- Sn3InLiKCs3 in Cc: r2SCAN meta-GGA net magnetization 0.00 μ_B/atom